First-principles data

Cd3SeTe2 [Imm2] (at 2 GPa) was studied in LDA, where its calculated band gap equals 0.62 eV.
Within rev-vdW-DF2, GeSc2SeTe3 [R3m, no. 160] is found to have a ΔEf of -0.97 eV atom⁻¹.
GeSb2SeTe3 [R3m, no. 160] (uniaxial strain ∥ [0001]: -2.4%) was studied in PET-MAD-S 1.6 (machine-learned potential), where its mean atomic volume equals 28.3 Å3/atom.
In experiments on SnAg3 (ε, Pmmn), the formation enthalpy is -0.0433 eV/atom (298 K, nominal composition Ag0.744Sn0.256, tin solution calorimetry). Within PET-OMAD-S (machine-learned potential), SnAg3 [Pm-3m, no. 221] is found to have a ΔEf of -0.03 eV atom⁻¹.
tetragonal RuSrO3 [I4/mcm, no. 140] (uniaxial strain ∥ [100]: +1.5%) was studied in PET-OMat-S (machine-learned potential), where its E_strain equals 1.429 meV per atom and its applied uniaxial stress (σ > 0 for tension) equals 2.392 GPa.
Within GGA-PBEsol, CuNa2F4 [P2_1/c, no. 14] is found to have a shortest F–X distance (X in the first shell) of 1.902 Å and a first-shell F bond distance (max.) of 1.927 Å.
Within GGA-PBEsol, a sheet of SnGeSe2 is found to have a me* of 0.17 m_0.
ordered CdS0.5Se0.5 [R-3m, no. 166] was studied in GGA-PBEsol, where its mean atomic volume equals 21.0 Å3/atom.
Within LDA, SnSi2 [Cm, no. 8] is found to have a ΔEf of 0.11 eV atom⁻¹.
Au2CuSn3 [C2/m] was studied in GGA-PBE, where its shortest Au–X distance (X in the first shell) equals 2.650 Å and its first-shell Au bond distance (max.) equals 2.987 Å.
Al6TaTi [C2/m, no. 12] was studied in r²SCAN, where its mean atomic volume equals 15.6 Å3/atom.
Within RPBE, InYN2 [P4/mmm, no. 123] (remark: doubtful) is found to have a N(E) within ~0.2 eV of EF of 0.039 states/eV per atom.
NiPtTi2Si4 [Pm, no. 6] was studied in GGA-PBEsol, where its N(E) within ~0.2 eV of EF equals 0.310 states/eV per atom.
Within GGA-PBEsol, Ga3PAsSb [Imm2, no. 44] (uniaxial strain ∥ [001]: -1.2%) (remark: doubtful: the gap is so narrow that the bands may be inverted) is found to have a hole eff. mass (directional harmonic avg.) of 0.073 m_0.
Sn4GeSi7 [Pm, no. 6] was studied in PET-OMAD-S (machine-learned potential), where its lowest ω_opt(Γ) (< 0 if imaginary) equals 45.81 cm-1.
Within r²SCAN, Ge2Sb2Se5 [Cm, no. 8] is found to have a d_avg (Se site to first-shell neighbours) of 2.887 Å.
Within CHGNet 0.3.0 (machine-learned potential), TiCuO2 [R-3m, no. 166] (remark: without LO-TO splitting) is found to have a highest phonon wavenumber at q = 0 (without LO–TO splitting) of 504 cm-1.
Zn3SiO5 [P4/nmm, no. 129] was studied in LDA (remark: doubtful), where its hole eff. mass (directional harmonic avg.) equals 1.429 m_0.
W3NbS8 [P-6m2] (+1.5% biaxial strain in the (0001) plane) was studied in PBE+D3(BJ), where its mean atomic volume equals 18.1 Å3/atom.
Within GGA-PBEsol, ordered Ge0.75Sn0.25 [P-3m1, no. 164] (under biaxial strain of -0.8% in the (0001) plane) (remark: without LO-TO splitting) is found to have a highest phonon wavenumber at q = 0 (without LO–TO splitting) of 278 cm-1.
YLaSb2 [P4/mmm, no. 123] was studied in GGA-PBEsol, where its ΔEf equals -1.19 eV atom⁻¹.
Within GGA-PBE, MoTi [Cmmm, no. 65] is found to have a cell length a of 3.175 Å, a b lattice parameter of 4.666 Å, a c-axis lattice parameter of 4.304 Å, a crystallographic density Dx of 7.489 g/cm3, a mean NN distance of 2.674 Å and a shortest Mo–X distance (X in the first shell) of 2.674 Å.
AlGa2P3 [P3m1, no. 156] was studied in RPBE+D3(BJ), where its calculated band gap equals 1.70 eV.
AuLa4LiO8 [Cmmm, no. 65] (uniaxial strain ∥ [001]: +4.5%) was studied in GGA-PBEsol, where its me* equals 1.19 m_0.